Calculated properties

With B3LYP-D4/C-PCM with no outer waters, we obtain for [CuI(H2O)3] in water (distorted tetrahedral, singlet) a bond length from Cu to I of 2.528 Å, a shortest bond length from Cu to water of 2.218 Å and a longest bond length from Cu to water of 2.229 Å.
Calculations on interstitial O in an Ru(0001)-electroded amorphous SiO2 stack with an areal O excess of 1.1 nm⁻² (9.4 Å from the outer electrode plane, interface 1, amorphous SiO2 region, 10.5×10¹³ per cm²) with HSE06 (remark: one site in one model; a lone defect's would differ; includes a false magnetism of the electrode; far spins add noise; only one void was searched; not checked against measurements) yield a formation energy at the electrode's Fermi level (against O2 molecules) of 1.27 eV.
Calculations on polar orthorhombic (Pca21) ZrO2 with Ce on 6.25% of the cation sites (in-plane lattice fixed to the polar phase's (001) plane at +1% biaxial strain, most stable orientation of this phase, one Zr30Ce2O64 special quasirandom structure) with HSE06 on r²SCAN+rVV10 geometries (remark: not checked against measurements) yield an energy relative to the polar Pca21 film of -5.1 meV per formula unit.
With r2SCAN, we obtain for Cu self-diffusion along the Σ27 (115)[1-10] symmetric tilt grain boundary in fcc Cu (remark: this method missed its lab check) an activation energy including any defect formation (along [1-10]) of 1.22 eV and an activation energy including any defect formation (along [55-2]) of 1.53 eV.